DFT results

compound, space group, case, method, remark, result, lab value
monoclinic MoWTe4, "Cm, monoclinic", "two-dimensional crystal, 1-layer-thick film", r²SCAN+D3(BJ), -, mean nearest-neighbor separation 2.722 Å; z_max − z_min of the atomic positions 3.599 Å; a 3.541 Å; b-axis lattice constant 6.134 Å, -
orthorhombic VTiO4, "Cmmm, orthorhombic", "neutral vanadium vacancy, supercell of 24 atoms", r²SCAN, -, electronic DOS in a window of about ±0.4 eV centered on the Fermi energy 0.196 states/eV per atom; spin polarization around the Fermi energy -41.54 %; total spin moment ms of the cell 0.817 μB; highest spin magnetic moment among all atomic sites 0.088 μB, -
CuAl2-type NiZr2, -, "Pt incorporated on the Ni sublattice, x_Pt = 25%", r²SCAN+rVV10, -, electronic DOS in a window of about ±0.4 eV centered on the Fermi energy 1.052 states/eV per atom, -
zincblende CdS, "F-43m, cubic", "(110) facet, 10.4 Å thick", PBE0@PBE, -, CBM depth below vacuum 3.76 eV, CdS (P63mc): electron affinity 4.5 eV
rhombohedral Ir3Zr2Li3B, "R3m, rhombohedral", "S incorporated on the B sublattice, substitution level 1/4", LDA, doubtful: it includes the strain energy of another functional's geometry, ΔE_sub -0.36 eV, -
rhombohedral Cd2NF, "R-3m, rhombohedral", "(11-20) facet, 5.2 Å thick", LDA, -, vacuum work function 4.67 eV, -
monoclinic Ga3In2As5, "Cm, monoclinic", "(010) facet, 6.2 Å thick", r²SCAN, -, calculated minimum vertical band gap 0.909 eV, "Ga0.6In0.4As (alloy, F-43m): band gap 0.9 eV (polycrystal, direct, n-type, extrapolated to 0 K, optical absorption)"
Pt, Fm-3m, "(110) surface, 20.8 Å film", r²SCAN+rVV10, -, electronic DOS in a window of about ±0.2 eV centered on the Fermi energy 1.656 states/eV per atom, -
tetragonal GeSc2Te4, "I-4m2, tetragonal", "(100) facet, 14.6 Å thick", PBEsol, -, mean nearest-neighbor separation 2.805 Å; film thickness measured between the outermost atomic centers 12.54 Å; shortest nearest-neighbor distance 2.731 Å, -
Mo3Al3SiGe2, C2, -, PET-OMat-S (machine-learned potential), -, average volume per atom 14.9 Å3/atom, -
CoSBr, Pmmn, "sheet, 1 layer", vdW-DF-cx, "doubtful: differences from other cells or methods may come from unequal k-meshes, smearings or other settings", electronic DOS in a window of about ±0.2 eV centered on the Fermi energy 0.357 states/eV per atom, -
monoclinic NbTa4C5, "C2/m, monoclinic", "(100) facet, 18.3 Å thick", PBE, -, electronic DOS in a window of about ±0.2 eV centered on the Fermi energy 0.306 states/eV per atom, -